Computed values

amorphous SiO2 with 4.1 F per nm², etch step (*O)SiF3 + HF(g) + H2O(g) → *OH + H2O(g) + SiF4(g) (HF breaking the last Si-O back bond, with H2O as the proton's relay; once the site has reacted with 1 HF), at the Si that starts bonded to F at 1.56, F at 1.57, F at 1.57 and O at 1.61 Å, whose 1.61 Å bond breaks, 1.45 nm² cell by RPBE//r2SCAN+rVV10 (remark: r2SCAN+rVV10 missed its lab check on barriers; one patch of a glass that a learned potential made; one site of one small amorphous model; the saddle may be that of another motion; the surface is metastable, as it has a lower form) → activation energy from the adsorbed state 0.50 eV, transition-state energy relative to the separated reactants 0.36 eV, reverse activation barrier with respect to the adsorbed final state 1.04 eV, overall E_a (max. rise from any state to a later one, incl. desorption) 0.50 eV